B3LYP-D4/C-PCM gives the second transition state in the aqueous oxidation of the Ga-As bond of Ga(OH)2(H2O)-AsH2 (a cluster model of GaAs) by H2O2 (no further explicit waters, etchant at 1 mol/L, multistep oxidation; at this point: Ga-O forms, As-O forms, Ga-As breaks, O-O breaks and 2 H transfers) a d(Ga–As) for the bond to the leaving group of 2.477 Å, a magnitude of the imaginary wavenumber of 495 cm⁻¹, an interatomic distance r(Ga-O) for the developing bond of 3.130 Å and an angle between the forming bond and the leaving-group bond of 111 °.

B3LYP-D4/C-PCM predicts that the second intermediate of Ga-As bond breaking in the aqueous etching of GaAs by H2SO4 (modeled with the Ga(OH)2(H2O)-AsH2 cluster) (3 further explicit waters, etchant at 1 mol/L, its parts already together, a path on which the metal first binds the new group; at this point: with the bond whole and a new group other than water on the metal) has a d(Ga–As) for the bond to the leaving group of 2.591 Å.

B3LYP-D4/C-PCM gives the first transition state in the aqueous cleavage of the Ga-As bond of GaCl2(H2O)-AsH2 (a cluster model of GaAs) by acid hydrolysis with H3O⁺ (3 further explicit waters, etchant at 1 mol/L, hydrolysis; at this point: H transfer) a d(Ga–As) for the bond to the leaving group of 2.431 Å and a magnitude of the imaginary wavenumber of 958 cm⁻¹.

B3LYP-D4/C-PCM gives the first transition state in the aqueous oxidation of the Ga-As bond of GaCl2(H2O)-AsH2 (a cluster model of GaAs) by Br2 (3 further explicit waters, etchant at 1 mol/L, multistep oxidation; at this point: As-Br forms and Br-Br breaks) a d(Ga–As) for the bond to the leaving group of 2.427 Å and a magnitude of the imaginary wavenumber of 51 cm⁻¹.

B3LYP-D4/C-PCM predicts that the intermediate in the aqueous cleavage of the Ga-As bond of Ga(OH)2(H2O)-AsH2 (a cluster model of GaAs) by acid hydrolysis with H3O⁺ (2 further explicit waters, etchant at 1 mol/L, hydrolysis; at this point: with the bond whole and no new group other than water on the metal) has a d(Ga–As) for the bond to the leaving group of 2.480 Å.

B3LYP-D4/C-PCM predicts that the intermediate in the aqueous cleavage of the Ga-As bond of Ga(OH)2(H2O)-AsH2 (a cluster model of GaAs) by water (helped by NH3) (3 further explicit waters, etchant at 1 mol/L, hydrolysis; at this point: with the bond whole and no new group other than water on the metal) (remark: a structure keeps a stray imaginary mode) has a d(Ga–As) for the bond to the leaving group of 2.499 Å.

B3LYP-D4/C-PCM gives the second intermediate of Ga-As bond breaking in the aqueous etching of GaAs by H3PO4 (modeled with the Ga(OH)2(H2O)-AsH2 cluster) (2 further explicit waters, etchant at 1 mol/L, a path on which the metal first binds the new group; at this point: with the bond whole and a new group other than water on the metal) a d(Ga–As) for the bond to the leaving group of 2.466 Å.